crystal; space group; system; method; remark; defect formation energy [eV]
RhCo2; Fd-3m, cubic; neutral Rh on the Co site (RhCo), 24-atom cell, Co-rich; MACE-MPA-0 (machine-learned potential); -; 0.6
NbSi; P2_13, cubic; neutral interstitial H atom (H(i)), 32-atom cell, Si-rich; TM; doubtful: it includes the strain energy of another functional's geometry; -0.4
CuIn2AsTe2; I-4m2, tetragonal; neutral Te on the As site (TeAs), 30-atom cell, from the pure elements; PBEsol+D3(BJ); doubtful: it includes the strain energy of another functional's geometry; 0.3
CdSn3Zn2O6; Cm, monoclinic; neutral native O interstitial (O(i)), 24-atom cell, from the pure elements; rVV10; -; -1.0
SiGe; C2; neutral Si vacancy (site 1 of 3), 30-atom cell, Ge-rich; r2SCAN; -; 3.5
NbW3Se5Te3; Cm, monoclinic; neutral Te vacancy defect (VTe) (site 3 of 3), 24-atom cell, from the pure elements; r²SCAN+rVV10; -; 2.6
Hf3Zr4TiN8; Cm; neutral Hf vacancy (site 3 of 3), 48-atom cell, from the pure elements; WC; doubtful: it includes the strain energy of another functional's geometry; 3.0
SrAg3Ga2; P-1; neutral Ga-on-Sr antisite, 24-atom cell, from the pure elements; r2SCAN; -; 2.8
Ca8AuBi5; I-4, tetragonal; neutral Ca vacancy defect (VCa) (site 1 of 2), 28-atom cell, from the pure elements; SCAN+rVV10; doubtful: it includes the strain energy of another functional's geometry; 2.8
Ta3W2Mo3P8; Pm; neutral W-on-Ta antisite (site 2 of 3), 32-atom cell, from the pure elements; PET-MAD-S 1.6 (machine-learned potential); -; 1.2
Sc5Pd4Au; P4/mmm, tetragonal; neutral Pd vacancy defect (VPd) (site 1 of 2), 40-atom cell, from the pure elements; r²SCAN-L; doubtful: it includes the strain energy of another functional's geometry; 2.1
YO; R-3m; neutral Y vacancy (14-fold site), 28-atom cell, Y-rich; PET-OMat-S (machine-learned potential); -; 2.2
PtInF6; P-1, triclinic; neutral F vacancy defect (VF) (site 1 of 3), 32-atom cell, from the pure elements; PBEsol; -; 2.7
ordered SnS1.5Se0.25Te0.25; R3m, rhombohedral; neutral S vacancy defect (VS) (site 2 of 2), 24-atom cell, from the pure elements; PBEsol; -; 1.4
MgZrRhZn; F-43m, cubic; neutral Rh on the Zr site (RhZr), 32-atom cell, from the pure elements; r2SCAN; -; 0.7
VCoPt14; P4/mmm; neutral B interstitial, 32-atom cell, from the pure elements; PBEsol; -; -0.1